{"compound": "intermetallic CaY₃", "system": "slab cut parallel to the (0001) plane, about 11 Å thick ({0001} on the underlying hexagonal axes), with La for the outermost Ca", "method": "PBEsol", "work function Φ [eV]": 3.4}
{"compound": "Hf4Nb2Al3C3", "space_group": "C2/c", "system": "neutral Hf vacancy (site 1 of 2), 24-atom cell", "method": "HISS", "D(E) averaged from about 0.4 eV below to about 0.4 eV above EF [states/eV per atom]": 0.322}
{"compound": "ZrCoC", "space_group": "P-62m", "system": "(10-10) surface, 10.3 Å film", "method": "PBEsol", "work function Φ [eV]": 3.1}
{"compound": "intermetallic Ca₂Pd₂Bi(100) surface", "space_group": "#127", "system": "11.6 Å film", "method": "HSE06", "work function Φ [eV]": 2.8}
{"compound": "intermetallic Rh₅Al", "system": "slab cut parallel to the (101) plane, about 11 Å thick ({331} on the underlying cubic axes), with Co for the outermost Rh", "method": "HSEsol", "magnetization M [μB/atom]": 0.5}
{"compound": "molybdenum gallium oxide MoGaO₄", "space_group": "#109", "system": "(110) slab, 9.2 Å film", "method": "r²SCAN", "mean nearest-neighbor separation [angstrom]": 1.873, "film thickness measured between the outermost atomic centers [angstrom]": 8.791, "closest atom–atom distance [angstrom]": 1.775}
{"compound": "intermetallic Ag₂Au₃Sn", "space_group": "#5", "method": "PET-OMat-S (machine-learned potential)", "average volume per atom [Å³/atom]": 19}
{"compound": "Y2AgSe", "space_group": "Cmcm", "system": "(001) surface, 8.3 Å film", "method": "PBEsol", "D(E) averaged from about 0.2 eV below to about 0.2 eV above EF [states/eV per atom]": 0.734}
{"compound": "lanthanum nickel antimonide La₂NiSb", "space_group": "#62", "system": "(010) slab, 11.2 Å film", "method": "r²SCAN", "mean nearest-neighbor separation [angstrom]": 2.676, "film thickness measured between the outermost atomic centers [angstrom]": 9.200, "closest atom–atom distance [angstrom]": 2.432}
{"compound": "AuBa₂ClS₂", "space_group": "#12", "method": "PBEsol", "remark": "doubtful: the cells may differ in a second way, such as a distortion that only some of them made, so their differences needn't come from the stated change", "average volume per atom [Å³/atom]": 33}
{"compound": "intermetallic Nb₂IrRh", "space_group": "#123", "method": "HSE03", "D(E) averaged from about 0.4 eV below to about 0.4 eV above EF [states/eV per atom]": 0.712}
{"compound": "intermetallic Ba₃Ag₄Sn₂", "space_group": "#12", "method": "LDA", "calculated energy gap [eV]": 0.0}
{"compound": "Ni₂B (dinickel boride)", "space_group": "#140", "system": "cadmium incorporated on the nickel sublattice, 1 in 16", "method": "r²SCAN", "energy of substitution [eV]": 2.3}
{"compound": "rubidium thallium iodide RbTlI₂", "space_group": "#160", "method": "MACE-MPA-0 (machine-learned potential)", "average volume per atom [Å³/atom]": 49}
{"compound": "titanium aluminum chloride TiAl₂Cl₈", "space_group": "#15", "system": "tantalum incorporated on the titanium sublattice, 1 in 4", "method": "HSE06+D3(BJ)", "calculated ε(lowest unoccupied) − ε(highest occupied) [eV]": 2.163, "net spin magnetic moment per cell [μB]": 9, "largest local magnetic moment (spin contribution) [μB]": 2.005}
{"compound": "calcium silver aluminum sulfide CaAg₂AlS₄", "space_group": "#121", "method": "rMS-RPBEl", "D(E) averaged from about 0.4 eV below to about 0.4 eV above EF [states/eV per atom]": 0.250}
{"compound": "SrO2", "space_group": "Cmcm", "system": "Ba substituting for Sr, 25% Ba", "method": "HISS", "calculated largest spacing between adjacent energy levels near the Fermi level [eV]": 5.220, "calculated ε(lowest unoccupied) − ε(highest occupied) [eV]": 5.220}
{"compound": "Mg5Al9", "space_group": "R-3m", "system": "Pb substituting for Al (site 1 of 3), 1 in 36", "method": "LDA", "D(E) averaged from about 0.4 eV below to about 0.4 eV above EF [states/eV per atom]": 0.404}
{"compound": "CGe₄Si₂Sn", "space_group": "#1", "method": "HSE06", "calculated energy gap [eV]": 0.5}
{"compound": "barium magnesium silicide BaMg₂Si₂", "space_group": "#139", "system": "(100) slab, 6.9 Å film", "method": "PBEsol", "D(E) averaged from about 0.2 eV below to about 0.2 eV above EF [states/eV per atom]": 0.525}
{"compound": "AlInSe2", "space_group": "Cm", "method": "LDA", "remark": "doubtful: it includes the strain energy of another functional's geometry", "ΔH_mix relative to InSe (R3m) and AlSe (R3m) [meV per atom]": -18.27}
{"compound": "AgIn5", "space_group": "P4/mmm", "method": "HSE12s", "D(E) averaged from about 0.4 eV below to about 0.4 eV above EF [states/eV per atom]": 0.398}
{"compound": "V5O12", "space_group": "P1", "system": "neutral V vacancy (site 4 of 5), 34-atom cell, O-rich", "method": "WC", "remark": "doubtful: it includes the strain energy of another functional's geometry", "formation energy E_f [eV]": 2.8}
{"compound": "Mg12PtIn3", "space_group": "P4/mmm", "method": "r²SCAN", "lattice parameter a [angstrom]": 4.387, "unit-cell edge length c [angstrom]": 17.45}
{"compound": "Ba2MgSbO6", "space_group": "Fm-3m", "system": "neutral Sb interstitial, 30-atom cell, from the pure elements", "method": "MACE-MPA-0 (machine-learned potential)", "formation energy E_f [eV]": 0.4}
{"compound": "intermetallic FeZn₂(110) surface", "space_group": "#139", "system": "7.3 Å film", "method": "PBEsol", "magnetization M [μB/atom]": 0.8}
{"compound": "ordered W₀.₅Mo₀.₅Si₀.₅Ge₁.₅(010) surface", "space_group": "#8", "system": "4.9 Å film", "method": "r²SCAN", "E_surf [J/m²]": 2.0}
{"compound": "intermetallic Ta₆Mo₅Co(001) surface", "space_group": "#71", "system": "6.7 Å film", "method": "r2SCAN+rVV10", "E_surf [J/m²]": 3.3}
{"compound": "intermetallic Mn₂FeGa", "space_group": "#123", "system": "neutral hydrogen interstitial defect, 32-atom cell, from the pure elements", "method": "SevenNet-l3i5 (machine-learned potential)", "formation energy E_f [eV]": -0.9}
{"compound": "Si6C5Ge", "space_group": "Pm", "system": "neutral C vacancy (site 4 of 5), 24-atom cell, from the pure elements", "method": "HSE06", "remark": "doubtful: it includes the strain energy of another functional's geometry", "formation energy E_f [eV]": 3.3}
{"compound": "SnGe3", "space_group": "R-3", "system": "(11-20) surface, 10.3 Å film", "method": "LDA", "work function Φ [eV]": 4.5}
{"compound": "intermetallic MgSc₂Ni", "space_group": "#123", "system": "lead incorporated on the magnesium sublattice, 1 in 8", "method": "PBEsol", "D(E) averaged from about 0.4 eV below to about 0.4 eV above EF [states/eV per atom]": 0.786}